Calculated properties

Formula & Symmetry & Case & Functional & Result \\
\hline
fcc Au & - & [111] axis strained uniaxially by +1.5% & EAM (force field) & strain-induced change in total energy 1.449 meV atom⁻¹; uniaxial tensile stress (negative in compression) 1.829 GPa \\
gamma-GaSe & R3m & +0.8% uniaxial strain along [1-100] & r²SCAN+D3(BJ) & strain-induced change in total energy 0.437 meV atom⁻¹; uniaxial tensile stress (negative in compression) 0.775 GPa \\
tetragonal AlBAs2 & P-4m2 & under biaxial strain of -0.75% in the (001) plane & r2SCAN & strain-induced change in total energy 1.182 meV atom⁻¹; average in-plane stress (tensile positive) -1.420 GPa \\
trigonal ordered AlP0.5Sb0.5 & P3m1 & [11-20] axis strained uniaxially by -3% & PET-OMat-S (machine-learned potential) & strain-induced change in total energy 6.618 meV atom⁻¹; uniaxial tensile stress (negative in compression) -2.795 GPa \\
In2S3 & R-3c & +4.5% shear strain between [0001] and [1-100] & r2SCAN & strain-induced change in total energy 3.125 meV atom⁻¹; shear stress τ 0.989 GPa \\
tetragonal Sc2AlN3 & I4/mmm & [001] axis strained uniaxially by +2.25% & PBEsol & strain-induced change in total energy 4.996 meV atom⁻¹; uniaxial tensile stress (negative in compression) 6.766 GPa \\
tetragonal NaLiAg2HfS4 & P-42m & under biaxial strain of +2% in the (001) plane & SCAN & strain-induced change in total energy 4.491 meV atom⁻¹; average in-plane stress (tensile positive) 1.512 GPa \\
K2SnHfSe4 & P2/m & +3.38% shear strain between [100] and [010] & r2SCAN & strain-induced change in total energy 3.186 meV atom⁻¹; shear stress τ 1.069 GPa \\
rhombohedral In4GaAs3Sb2 & R3m & (11-20)-plane biaxial strain: +1.5%, cell clamped out of plane & r2SCAN & strain-induced change in total energy 4.887 meV atom⁻¹; average in-plane stress (tensile positive) 1.706 GPa \\
rhombohedral Ga4AlAs3Sb2 & R3m & under biaxial strain of -2.4% in the (10-10) plane & PET-OMAD-S+D3(BJ) (machine-learned potential) & strain-induced change in total energy 10.57 meV atom⁻¹; average in-plane stress (tensile positive) -2.975 GPa \\
tetragonal InGaAl2N4 & I-4 & (001)-plane biaxial strain: +3%, cell clamped out of plane & PBEsol & strain-induced change in total energy 23.74 meV atom⁻¹; average in-plane stress (tensile positive) 10.53 GPa \\
B2 PdAl & - & under biaxial strain of +1.2% in the (001) plane & EAM (force field) & strain-induced change in total energy -3.916 meV atom⁻¹; average in-plane stress (tensile positive) -3.178 GPa \\